Simulation summary

With GGA-PBE, we obtain for Ti₃CN₂ (C2/m) (Immm atomic arrangement) (remark: doubtful: it includes the strain energy of another functional's geometry) an energy relative to the C2/c order of 1.452 meV/atom.